Calculated properties

Task: estimate the r²SCAN+rVV10//rev-vdW-DF2 result for Sc(C2H5)I2 adsorbed on Al3Sc(111) exposing both Al and Sc atoms (remark: the same calculation in rev-vdW-DF2 missed its lab check).
Answer: ΔEf [Sc(s), CH4(g), HI(g), H2(g) reference] -4.51 eV

Task: estimate the HSE06-D3(BJ)//r²SCAN+rVV10 result for the reaction MoOF4 → MoOF3* + F* at a full inhibitor layer of acetic acid (bound by AcOH + OH* → C2H3O2* + H2O; 3.4 per nm²), less one molecule per cell, on amorphous SiO2 with 4.1 OH per nm² (1.45 nm² cell) (remark: not checked against measurements; one patch of a glass that a learned potential made; the slab has a lower form).
Answer: ΔETS (vs. separated reactants) 0.49 eV, energy barrier with respect to the adsorbed state 1.48 eV, increase in TS energy caused by the inhibitor, relative to the uninhibited surface, each at its best site 0.65 eV and ΔE_rxn (separated reactants → adsorbed products) 0.16 eV

Task: estimate the LAK + Boltzmann transport with a constant mean free path result for hexagonal TaReSi in P-62m, hexagonal (r2SCAN-relaxed structure) (remark: not checked against measurements).
Answer: transverse orbital magnetoresistance ratio averaged over three axes for field times mean free path of 100 T nm 2.2 %, transverse orbital magnetoresistance ratio averaged over three axes for field times mean free path of 1000 T nm 46 %, longitudinal orbital MR ratio [ρ(B) − ρ(0)]/ρ(0) at Bℓ = 100 T nm, three-axis mean 1.0 % and longitudinal orbital MR ratio [ρ(B) − ρ(0)]/ρ(0) at Bℓ = 1000 T nm, three-axis mean 16 %

Task: estimate the ωB97M-V//ωB97X-D3(BJ) result for cleavage of free SiCl2(NH2)⁺ into SiCl2 and NH2 with the charge remaining on SiCl2 (remark: not checked against measurements).
Answer: dissociation energy D_0 5.36 eV

Q: What does r²SCAN+rVV10 give for a surface Ru atom (bonded to 9 Ru, and to N of the adsorbate; level with the adsorbate-free surface's top heavy atom; one of 2 alike) beside the adsorbed product of the step NMe2* → MeN=CH2* + H* (earlier: NMe2 is adsorbed alone) on adsorbate-free Ru(0001) (surface coverage 0.99 nm⁻²) (remark: the product may have lower forms)?
A: The shortest Ru–Ru bond is 2.59 angstrom, the maximum Ru–Ru bond length is 2.77 angstrom and the Ru(surface)-N(adsorbate) bond distance is 2.09 angstrom.

Q: What does a collision-limit estimate on ωB97M(2)//PBE0-D3(BJ) give for the gas-phase reaction GeF4(NH2Me) → GeF4 + MeNH2 (remark: not checked against measurements)?
A: The log₁₀ of the upper-bound high-pressure-limit rate coefficient in s⁻¹ at 200 °C is 8.4, the log₁₀ of the upper-bound high-pressure-limit rate coefficient in s⁻¹ at 300 °C is 10.0 and the log₁₀ of the upper-bound high-pressure-limit rate coefficient in s⁻¹ at 400 °C is 11.1.

Q: What does scalar-relativistic ωB97M-V give for an isolated neutral Be–Al atom pair (lowest-lying state found, central collision (b = 0), energy in the centre-of-mass frame) (remark: not checked against measurements)?
A: The minimum approach distance at an energy of 1 eV is 1.841 angstrom, the minimum approach distance at an energy of 3 eV is 1.600 angstrom, the minimum approach distance at an energy of 10 eV is 1.268 angstrom, the minimum approach distance at an energy of 30 eV is 0.910 angstrom, the minimum approach distance at an energy of 100 eV is 0.615 angstrom and the minimum approach distance at an energy of 300 eV is 0.4154 angstrom.

Task: estimate the PBEsol ΔSCF on r²SCAN+rVV10 geometries result for an O atom (in CH3O; bonded to C, and to Si of the surface) of reacted HCHO (turned into CH3O (with H from the slab, on Si)) on Si(100)-(2×1), with one H on each dimer atom (coverage 0.85 per nm²) (remark: not checked against measurements; other products may be lower).
Answer: O 1s binding energy shift relative to O bonded to C in gas-phase HCHO -3.16 eV